Calculated properties

Cu2B2SSe3 (space group P1)
functional: DFT-HSE06
calculated electronic band gap: 2.41 eV

Li2CuSbS4 (space group Pc)
functional: DFT-HSE06
calculated electronic band gap: 2.15 eV

triclinic C22H12Se2 (space group P1, no. 1)
functional: r2SCAN0
calculated electronic band gap: 2.52 eV

L12 Sc3In
functional: DFT-r2SCAN
calculated electronic band gap: 0.00 eV

monoclinic Ta2Nb2C5 (space group Cm, no. 8), biaxial ε∥ = +2.4%, (001) plane
functional: DFT-r2SCAN
calculated electronic band gap: 0.00 eV

monoclinic C7H4BrNS (space group P21, no. 4), under 4.5 GPa pressure
functional: rVV10
calculated electronic band gap: 1.93 eV

orthorhombic Hg3S2Te (space group Imm2, no. 44)
functional: DFT-HSE06
calculated electronic band gap: 0.00 eV

monoclinic ordered Hf2.5Ti1.5Mo3 (space group Pm, no. 6)
functional: HSE12s
calculated electronic band gap: 0.00 eV

L12 TaCo3 (space group Pm-3m), -3% uniaxial strain along [111]
functional: LAK
calculated electronic band gap: 0.00 eV

triclinic C22H18O2 (space group P-1, no. 2)
functional: rev-vdW-DF2
calculated electronic band gap: 1.96 eV

trigonal ordered Sn0.5Si0.375Ge0.125 (space group P3m1, no. 156), biaxial ε∥ = +1.5%, (0001) plane
functional: AM05
calculated electronic band gap: 0.00 eV

trigonal Si6C5Sn (space group P3m1, no. 156), under 1.5 GPa pressure
functional: GFN1-xTB (tight binding)
calculated electronic band gap: 0.00 eV

ramsdellite-type titanium(IV) oxide, biaxial ε∥ = +2%, (100) plane
functional: QSGW
calculated electronic band gap: 5.05 eV
lab value: unstrained TiO2 (anatase, I41/amd): band gap = 3.2 eV

trigonal Mg2BeCd3Te6 (space group P3m1, no. 156), biaxial ε∥ = -1%, (0001) plane
functional: DFT-HSE06
calculated electronic band gap: 1.95 eV

orthorhombic Ta3Mo5 (space group Imm2, no. 44), under 8 GPa pressure
functional: optB88-vdW
calculated electronic band gap: 0.00 eV

tetragonal BeTl2GeTe4 (space group I-42m, no. 121), I-42m ordered phase, 100% dissimilar pairs
functional: LAK
calculated electronic band gap: 0.97 eV